DFT results

## bixbyite indium oxide in #206, Ni-on-In substitution, In site surrounded by 6 O atoms averaging 2.18 Å away, m_tot(q = 0) = 1 μB, m_tot(q = -1) = 2 μB
r2SCAN results
remark: such values missed their lab check
structural relaxation energy of the q = 0 state from the atomic positions of the q = -1 state: 0.83 eV
Huang–Rhys factor S for relaxation in charge state 0 from the geometry of charge state -1: 19
effective phonon energy ħΩ in charge state 0, along the 0/-1 configuration coordinate: 39 meV
structural relaxation energy of the q = -1 state from the atomic positions of the q = 0 state: 0.95 eV
Huang–Rhys factor S for relaxation in charge state -1 from the geometry of charge state 0: 24
effective phonon energy ħΩ in charge state -1, along the 0/-1 configuration coordinate: 35 meV

## monoclinic hafnium oxide, Rh-on-Hf substitution, μ_tot(q = +1) = 2 μB, μ_tot(q = 0) = 1 μB
HSE06 results
remark: the spin is unsure; such values missed their lab check
structural relaxation energy of the q = +1 state from the atomic positions of the q = 0 state: 0.73 eV
Huang–Rhys factor S for relaxation in charge state +1 from the geometry of charge state 0: 19
effective phonon energy ħΩ in charge state +1, along the +1/0 configuration coordinate: 29 meV
structural relaxation energy of the q = 0 state from the atomic positions of the q = +1 state: 0.84 eV
Huang–Rhys factor S for relaxation in charge state 0 from the geometry of charge state +1: 22
effective phonon energy ħΩ in charge state 0, along the +1/0 configuration coordinate: 30 meV

## zinc-blende Si0.5Ge0.5, F interstitial defect neighboring a Si vacancy, alloy with ordered site occupancy, spin-only moment 2 μ_B at charge state -1, 1 μ_B at charge state -2
DD-r2SCAN results
remark: the same atoms are lower as another defect; the spin is unsure; such values missed their lab check
structural relaxation energy of the q = -1 state from the atomic positions of the q = -2 state: 0.15 eV
Huang–Rhys factor S for relaxation in charge state -1 from the geometry of charge state -2: 11
effective phonon energy ħΩ in charge state -1, along the -1/-2 configuration coordinate: 14 meV
structural relaxation energy of the q = -2 state from the atomic positions of the q = -1 state: 0.14 eV
Huang–Rhys factor S for relaxation in charge state -2 from the geometry of charge state -1: 10
effective phonon energy ħΩ in charge state -2, along the -1/-2 configuration coordinate: 14 meV

## beta-Si3N4 in P63/m, interstitial Ir, net spin 1 μB at charge +2 and 2 μB at charge +1
DD-r2SCAN results
remark: such values missed their lab check
structural relaxation energy of the q = +2 state from the atomic positions of the q = +1 state: 1.14 eV
Huang–Rhys factor S for relaxation in charge state +2 from the geometry of charge state +1: 19
effective phonon energy ħΩ in charge state +2, along the +2/+1 configuration coordinate: 53 meV
structural relaxation energy of the q = +1 state from the atomic positions of the q = +2 state: 1.17 eV
Huang–Rhys factor S for relaxation in charge state +1 from the geometry of charge state +2: 23
effective phonon energy ħΩ in charge state +1, along the +2/+1 configuration coordinate: 45 meV